{"formula": "tetragonal N3 Nb4", "sg": "I4/mmm", "case": "Nb vacancy (V(Nb)) diffusion, self-diffusion", "xc": "optB86b-vdW on r²SCAN geometries", "remark": "not checked against measurements; activation energies built on it missed their lab check", "migration barrier (within the (001) plane) [eV]": 3.06, "upper bound on the migration barrier (in all three dimensions) [eV]": 4.22}
{"formula": "cubic nickel monoaluminide", "sg": "Pm-3m", "case": "vacancy-mediated W diffusion, substitutional on the Al site, paired with V_Al", "xc": "r²SCAN", "remark": "not checked against measurements; activation energies built on it missed their lab check", "migration barrier (in all three dimensions) [eV]": 2.67, "top of the highest hop in which the guest moves (above the lowest guest-vacancy pair) [eV]": 2.67}
{"formula": "cubic Al1 Sc1", "sg": "Pm-3m", "case": "Sc(i) defect", "xc": "RPBE", "remark": "the same calculation in r2SCAN missed its lab check on diffusion in compounds; its lowest form is Sc on Al's site plus Al interstitial; a lower path may exist", "migration barrier [eV]": 1.29, "activation energy of diffusion, formation plus migration (stoichiometric crystal at 300 °C) [eV]": 4.67, "migration barrier counted from the lowest metastable state on its path [eV]": 0.70}
{"formula": "orthorhombic Al2 Ti1", "sg": "Cmmm", "case": "V(Al) defect, a < b setting", "xc": "GGA-PBEsol", "remark": "the same calculation in r2SCAN missed its lab check on diffusion in compounds", "migration barrier (along a) [eV]": 1.03, "activation energy of diffusion, formation plus migration (along a, stoichiometric crystal at 300 °C) [eV]": 2.79, "migration barrier (along b) [eV]": 1.55, "activation energy of diffusion, formation plus migration (along b, stoichiometric crystal at 300 °C) [eV]": 3.32, "migration barrier (along c) [eV]": 1.03, "activation energy of diffusion, formation plus migration (along c, stoichiometric crystal at 300 °C) [eV]": 2.79}
{"formula": "fcc rhodium metal", "case": "diffusion of Rh-site Ta via Rh vacancies, path: the lowest for long-range travel", "xc": "GGA-PBEsol", "migration barrier [eV]": 2.01}
{"formula": "4H-SiC", "sg": "P63mc", "case": "W migration by the interstitial mechanism, path: the lowest for long-range travel within one plane, charge 0", "xc": "GGA-PBEsol", "remark": "not checked against measurements", "migration barrier [eV]": 2.94}
{"formula": "tetragonal zirconium silicate", "sg": "I41/amd", "case": "diffusion of O-site Cl via O vacancies, path: the lowest for long-range travel, charge +3", "xc": "HSE", "remark": "not checked against measurements", "migration barrier [eV]": 3.39, "migration volume (positive if pressure raises the barrier) [Å³]": 4.0, "slope of the migration barrier with tensile biaxial strain in the (001) plane [meV/%]": -33, "slope of the migration barrier with tensile strain under uniaxial stress along [100] (minimum over orientations) [meV/%]": -150, "slope of the migration barrier with tensile strain under uniaxial stress along [100] (maximum over orientations) [meV/%]": 118}
{"formula": "Nb2N", "sg": "P-31m", "case": "W migration by the vacancy mechanism, on Nb's site, paired with a vacancy of Nb", "xc": "HSE06 on r²SCAN geometries", "remark": "not checked against measurements; a hybrid on so coarse a k-mesh is unreliable in a metal; activation energies built on it missed their lab check", "migration barrier (within the (001) plane) [eV]": 3.76, "top of the highest hop in which the guest moves (above the lowest guest-vacancy pair) [eV]": 3.76}
{"formula": "TaC", "sg": "Fm-3m", "case": "W migration by the interstitial mechanism", "xc": "PBEsol on r²SCAN geometries", "remark": "not checked against measurements", "migration barrier (in all three dimensions) [eV]": 0.53, "solution energy at the highest saddle (against bulk W) [eV]": 12.22}
{"formula": "the Ir vacancy on fcc Ir(110)", "case": "in a larger cell of 160 sites, ideal cut", "xc": "GGA-PBEsol", "remark": "the same calculation in r2SCAN missed its lab check on pure metals' adatoms", "migration barrier (along [-110]) [eV]": 1.66, "migration barrier (across [-110]) [eV]": 1.66}
{"formula": "cubic hafnium nitride", "sg": "Fm-3m", "case": "migration of the Ru interstitial", "xc": "optB86b-vdW on r²SCAN geometries", "remark": "not checked against measurements; sensitive to the numerical settings", "migration barrier (in all three dimensions) [eV]": 0.27, "solution energy at the highest saddle (against bulk Ru) [eV]": 9.55, "migration barrier as a true interstitial, never resting on a host atom's site [eV]": 0.24}
{"formula": "diffusion of the N vacancy along the (10-11) twin boundary in WC-type TaN", "xc": "RPBE", "remark": "not checked against measurements", "migration barrier (along [1-210]) [eV]": 1.85, "migration barrier (along [10-1-2]) [eV]": 3.46, "migration barrier in the easiest direction minus the bulk's [eV]": -1.92, "migration barrier in the easiest direction minus the bulk's, plus the segregation energy [eV]": -3.14}
{"formula": "hexagonal tantalum diboride", "sg": "P6/mmm", "case": "Ta vacancy (V(Ta)) diffusion, self-diffusion", "xc": "r²SCAN", "remark": "not checked against measurements; the ideal crystal is unstable in this method; activation energies built on it missed their lab check", "migration barrier (within the (001) plane) [eV]": 6.13, "upper bound on the migration barrier (in all three dimensions) [eV]": 8.35}
{"formula": "tetragonal molybdenum disilicide", "sg": "I4/mmm", "case": "migration of the Ag interstitial", "xc": "PBEsol on r²SCAN geometries", "remark": "not checked against measurements", "migration barrier (within the (001) plane) [eV]": 2.63, "migration barrier (in all three dimensions) [eV]": 3.29}
{"formula": "hexagonal lanthana", "case": "migration of the H interstitial, path: the lowest for long-range travel within one plane, charge +1", "xc": "HSE", "remark": "not checked against measurements", "migration barrier [eV]": 0.48}
{"formula": "trigonal ditantalum nitride", "sg": "P-31m", "case": "vacancy-mediated Mn diffusion, substitutional on the Ta site, paired with V_Ta", "xc": "r²SCAN", "remark": "not checked against measurements; activation energies built on it missed their lab check", "migration barrier (within the (001) plane) [eV]": 3.45, "upper bound on the migration barrier (in all three dimensions) [eV]": 3.80, "top of the highest hop in which the guest moves (above the lowest guest-vacancy pair) [eV]": 1.96}